According to DFT-HSE06, C_i in α-Ge (at the measured lattice, charge +1, spin 1/2, about C2v symmetry, nucleus: Ge with 4 Ge at 2.43 to 2.45 Å, 5.54 Å from the atom with the most spin, mean of 4 alike) (remark: the isotropic part lacks core polarization) has an isotropic ⁷³Ge hyperfine coupling a of -3.12 MHz and an axial ⁷³Ge hyperfine coupling b (A∥ = a + 2b) of -0.61 MHz.
At the PBEsol on HSE06 geometries level, the V_O–V_Ge pair in quartz-type GeO2 (charge +1, spin 1/2, about C1 symmetry, nucleus: Ge with 4 O at 1.74 to 1.75 Å, 4.42 Å from the atom with the most spin) (remark: the isotropic part lacks core polarization) shows an isotropic ⁷³Ge hyperfine coupling a of 1.39 MHz and an axial ⁷³Ge hyperfine coupling b (A∥ = a + 2b) of 0.00 MHz.